First-principles data

PBEsol on HSE06 geometries run on cubic Y2O3 [Ia-3], Hf on Y's site next to interstitial H, charge +1, spin 1/2, on the Y site with 6 O at a mean 2.28 Å, about C1 symmetry, nucleus: Y with 6 O at 2.26 to 2.33 Å and 1 H at 2.41 Å, 2.41 Å from the atom with the most spin (remark: this charge is never the stable one) finished: atomic spin population (Voronoi partitioning) = -0.002 electrons
r²SCAN on HSE06 geometries run on alpha-quartz GeO2 [P3121, No. 152], aluminum substitutional on germanium, charge 0, spin 1/2, about C1 symmetry, nucleus: Ge with 4 O at 1.72 to 1.82 Å, 1.82 Å from the atom with the most spin (remark: HSE06, which gave the structure, may spread the hole too far) finished: ⁷³Ge quadrupolar coupling constant = -31.1 MHz, atomic spin population (Voronoi partitioning) = -0.009 electrons
DFT-r2SCAN run on amorphous indium gallium oxide with an atomic In:Ga ratio of 1:5, O atom (bonded to 3 Ga; 2.37 Å from the defect) at an O vacancy with one H 4.1 Å away (charge +1; as H on metal; the missing O was bonded to 3 Ga; the metals nearest to the vacant site are Ga at 2.2 Å, Ga at 2.6 Å, Ga at 2.9 Å, Ga at 3.1 Å and Ga at 3.1 Å) (remark: such values missed their lab check; a learned potential made the glass) finished: C_Q(¹⁷O) = 4.96 MHz, ηQ = 0.61
PBEsol on HSE06 geometries run on GaN, silver substitutional on gallium, charge 0, spin 1, about Cs symmetry, nucleus: Ag with 4 N at 2.13 to 2.18 Å, part of the defect, 2.18 Å from the atom with the most spin finished: atomic spin population (Voronoi partitioning) = 0.449 electrons
r²SCAN on HSE06 geometries run on c-BN, nitrogen-site vacancy neighboring a beryllium substitutional on boron, charge -1, spin 1/2, about Cs symmetry, nucleus: B with 4 N at 1.54 to 1.57 Å, 2.48 Å from the atom with the most spin, mean of 2 alike (remark: in a test radical the isotropic part was over 25% off the all-electron value) finished: ¹¹B isotropic HFCC = 20.1 MHz, b(¹¹B) (A∥ = a + 2b) = 1.88 MHz
DD-PBE0 on HSE06 geometries run on rutile SnO2 [P42/mnm, No. 136], sulfur substitutional on oxygen, q = +1, S = 1/2, approximately C_2v symmetry (remark: this charge is never the stable one) finished: total oxygen spin population = 0.24 electrons, total sulfur spin population = 0.78 electrons, total tin spin population = -0.02 electrons
DFT-r2SCAN run on amorphous indium gallium oxide with an atomic In:Ga ratio of 2:1, O atom (bonded to 2 In and 1 Ga; 3.51 Å from the defect) at interstitial H (charge -1; as a hydroxyl; nearest metals Ga at 2.4 Å, In at 2.5 Å, In at 2.7 Å, In at 2.7 Å and In at 2.8 Å) (remark: such values missed their lab check; a learned potential made the glass; metals trap two of the electrons, and in HSE06 such forms are almost never as stable as charge +1) finished: C_Q(¹⁷O) = 2.64 MHz, ηQ = 0.39
DFT-r2SCAN run on near-interface N-Ga3 dangling bond for HfO2 on GaN(0001), 1.1 Å into the GaN from interface 2, the N face, (000-1), of GaN against HfO2, total charge +1, reaction: N-H + H on an anion → bare N + H2 (remark: one path at one site in one model; the end was held apart, and is no minimum; a doubtful saddle; no saddle lies above both ends; only H's modes are counted; not checked against measurements) finished: ZPE correction to Ea,fwd with ordinary hydrogen (protium) = -0.237 eV, ZPE correction to the forward barrier (D) = -0.168 eV, zero-point energy correction to the reverse barrier for hydrogen = 0.000 eV, zero-point shift of the backward barrier, ²H = 0.000 eV, ZPE correction to ΔE_rxn with ordinary hydrogen (protium) = -0.237 eV, change in reaction energy due to zero-point energy, deuterated = -0.168 eV
LAK on r²SCAN geometries run on amorphous In-Zn oxide (In:Zn = 1:2), Zn atom (bonded to 4 O; 3.06 Å from the defect) at interstitial H (charge -1; as a hydroxyl; nearest metals Zn at 2.7 Å, In at 2.7 Å, Zn at 2.8 Å, Zn at 3.1 Å and Zn at 3.1 Å) (remark: such values missed their lab check; a learned potential made the glass; it may ionize in a larger cell; metals trap two of the electrons, and in HSE06 such forms are almost never as stable as charge +1; includes a lasting rearrangement of the glass) finished: ⁶⁷Zn quadrupolar coupling constant C_Q = 21.1 MHz
DFT-r2SCAN run on amorphous mixed oxide of indium, gallium and zinc in the atomic proportions 2:1:2, O atom (bonded to 3 In; 2.97 Å from the defect) at an O vacancy holding one H (charge +1; as H on metal; the missing O was bonded to 3 In and 1 Zn; nearest metals In at 1.8 Å, Zn at 2.0 Å, In at 2.2 Å, Ga at 3.5 Å and Zn at 3.7 Å) (remark: such values missed their lab check; a learned potential made the glass; includes a lasting rearrangement of the glass) finished: C_Q(¹⁷O) = 4.01 MHz, ηQ = 0.82
B2GP-PLYP-D3(BJ)//ωB97X-D3(BJ) run on gas-phase dissociation RuH(hfac)(CO)2 → RuH(CO)2 + hfac, hfac: hexafluoroacetylacetonato (remark: not checked against measurements) finished: D_0 = 5.15 eV
DFT-r2SCAN run on C [Fd-3m], Na on C's site, charge -3 (remark: such values missed their lab check; one k-point can split like atoms by about 0.3 eV) finished: carbon 1s initial-state chemical shift in binding energy, referenced to the perfect lattice and averaged over the 3 atoms in the lower-valued of 2 distinct sets lying 1.9 Å from the centre of the defect = -5.98 eV, initial-state C 1s core-level shift (CLS, binding-energy scale) from pristine bulk for one atom in the shell 1.9 Å from the defect center, higher in value of the shell's 2 site classes = -5.92 eV, mean initial-state C 1s binding energy shift of 5 atoms at 2.5 Å from the defect centre, relative to the pristine crystal = -2.48 eV, mean initial-state C 1s binding energy shift of 6 atoms at 2.6 Å from the defect centre, relative to the pristine crystal = -2.48 eV
RPBE run on Ge, substitutional carbon neighboring substitutional aluminum, at the measured lattice, charge -1, C3v symmetry, local vibrational mode: the highest of 4, mainly a stretch of Al-C finished: vibrational wavenumber in the harmonic approximation using a cell with 64 sites and a single k point = 603 cm⁻¹
DFT-HSE06 run on vacancy of Sn beside an adatom of H in free-standing monolayer 1T-SnS2 (remark: the defect holds the carrier little better than the perfect sheet does; the same atoms are lower as another defect; such values missed their lab check) finished: (2+/1+) defect level above the top of the valence band = -0.41 eV, (2+/1+) defect level below the bottom of the conduction band = 2.93 eV, vacuum-referenced (+2/+1) charge transition level = -7.85 eV
DFT-r2SCAN run on ZrB2 [P6/mmm, No. 191], iridium substitutional on boron, rich limits from the elemental reference phases or the onset of spontaneous vacancy formation, neglecting secondary compound phases (remark: not checked against measurements; may not be converged with the cell's size) finished: defect formation energy of dissolved Ir, Zr-rich chemical potentials, bulk Ir reference = 2.76 eV, defect formation energy of dissolved Ir, B-rich chemical potentials, bulk Ir reference = 4.36 eV
DD-PBE0 on HSE06 geometries run on zircon-type HfSiO4, lanthanum substitutional on hafnium neighboring a lanthanum substitutional on hafnium, charge -1, spin 1/2, about C2h symmetry, nucleus: Si with 4 O at 1.60 to 1.61 Å, 1.61 Å from the atom with the most spin, mean of 2 alike finished: atomic spin population (Voronoi partitioning) = -0.009 electrons
DFT-r2SCAN run on interstitial hydrogen in amorphous indium silicon oxide (In:Si = 5:1), averaged over O sites with 1 In + 1 Si neighbours (remark: a learned potential made the glass; not checked against measurements) finished: site energy relative to the O-site mean in charge state +1 = -0.04 eV
RPBE-D3//r²SCAN+rVV10 run on Cl2 adsorbate on a clean AlN(10-10) substrate, coverage 1.08 per nm², reacted: split into Cl (on Al) and Cl (on N), 1 Cl-Cl bond opened (remark: not checked against measurements; other products may be lower) finished: energy of reactive adsorption from the gas phase, negative for exothermic adsorption = -3.41 eV
RPBE run on Cu [Fm-3m], in uniaxial strain normal to (111), lateral lattice held (remark: past the first instability in r2SCAN) finished: σ_true (tension, ε = 15%) = 17.6 GPa
rev-vdW-DF2 run on reaction Pt(CH3)3(Cp)* → Pt(cyclo[CCHCHCHCH])(CH3)3* + H* on Pt(111) (remark: this method missed its lab check; the barrier may be too low, as DFT didn't follow the whole path) finished: activation energy from the adsorbed reactant = 0.56 eV, transition-state level on the energy profile, with the gas-phase reactant as zero = -0.71 eV
rev-vdW-DF2 run on SiO2(101) (α-cristobalite, 4.9 single silanols/nm²), band of the Si-O stretch of O bonded to Hf and Si (one mode per cell) at the reacting site before the step O-Hf(C5H5)(NMe2)(OH)* + H2O → O-Hf(C5H5)(OH)2* + HNMe2 (earlier: HfCp(NMe2)3 binds at O-H and loses NMe2 as HNMe2, then H2O replaces the grafted group's NMe2 with OH, releasing HNMe2), A_cell = 1.6 nm² (remark: not checked against measurements) finished: integrated IR absorption intensity per cell, polarised along the surface normal = 210 km/mol
DD-PBE0 on HSE06 geometries run on baddeleyite-type HfO2, hydrogen in an interstitial position neighboring a tungsten substitutional on hafnium, charge +1, spin 1, about C1 symmetry, nucleus: Hf with 7 O at 2.04 to 2.25 Å, 3.36 Å from the atom with the most spin, the lower in isotropic coupling's size of 2 such finished: atomic spin population (Voronoi partitioning) = 0.004 electrons
transition-state theory on r²SCAN+rVV10 with rev-vdW-DF2's prefactor run on a single Mg adatom on θ-TaN(0001), with a full layer of NH in the places of the next N (remark: this method missed its lab check on barriers; the program warned about an electronic state; the slab's magnetism may be an artefact; an idealized termination) finished: hop frequency per pathway in the easiest direction at 25 °C = 21 s⁻¹, hop frequency per pathway in the easiest direction at 100 °C = 4600 s⁻¹, hop frequency per pathway in the easiest direction at 250 °C = 2.2e+06 s⁻¹, hop frequency per pathway in the easiest direction at 400 °C = 6.5e+07 s⁻¹
harmonic transition-state theory on optB88-vdW//rev-vdW-DF2 run on dissociation of one N(CH3)2 ligand from adsorbed Al(N(CH3)2)3, giving Al(N(CH3)2)2* and N(CH3)2*, on Al/Sc-terminated Al3Sc(111) at an I precoverage of 5.4 nm⁻², lateral cell area: 2.03 nm² (remark: the same calculation in rev-vdW-DF2 missed its lab check on clean surfaces' barriers; the surface itself rearranges; may be too fast, as any rise to the separated fragments isn't counted) finished: log10 of the forward rate coefficient in s⁻¹ at 200 °C = 4.5, log10 of the forward rate coefficient in s⁻¹ at 300 °C = 6.3, log10 of the forward rate coefficient in s⁻¹ at 400 °C = 7.6